Simulation summary

ωB97M-V//r²SCAN+rVV10 run on Ti(NMe2)4 adsorbed on Si(100)-(2×1), with one F on each dimer atom, coverage 0.85 per nm², reacted: split into TiC6H18N3F (with F from the surface, unbound) and C2H6N (on Si), 1 Ti-N bond opened (remark: not checked against measurements; other products may be lower) finished: reactive adsorption energy E_ads vs. gas-phase adsorbate (more negative = stronger binding) = -1.87 eV
ωB97M-V//r²SCAN+rVV10 run on atomic S adsorbed on α-cristobalite SiO2(101) with 4.9 single silanols per nm², coverage 0.61 per nm², reacted: SOH (with OH from the surface, on Si) (remark: the same calculation in r2SCAN+rVV10 missed its lab check; other products may be lower) finished: reactive adsorption energy E_ads vs. gas-phase adsorbate (more negative = stronger binding) = -1.38 eV
HSE06-D3//r²SCAN+rVV10 run on adsorption system of CH2 on hydroxylated HfO2(-111) (monoclinic phase), 2.3 terminal and 2.3 bridging OH nm^-2, coverage 0.76 per nm², reacted: CH3 (with H from the surface, on O) (remark: not checked against measurements; other products may be lower) finished: reactive adsorption energy E_ads vs. gas-phase adsorbate (more negative = stronger binding) = -3.99 eV